First-principles data

At the r²SCAN level, Sb_As in zinc-blende AlAs in F-43m (electrically neutral) shows a distance from Sb to Al (the 4 nearest Al) of 2.61 Å and a stretching force constant between Sb and Al (the 4 nearest Al) of 6.4 eV/Å².